Computed values

Formula; System; Theory; Remark; Equilibrium defect charge for any Fermi-level position within the band gap of monolayer WS2 [e]
O vacancy near the interface of amorphous HfO2 on monolayer WS2; 6.1 Å deep in the a-HfO2 layer measured from interface 1, bonded to 3 Hf; HSE06+D3(BJ); "one site in one model; shallow levels aren't counted; includes a wider rearrangement of the stack; a lower structure may be missing"; 2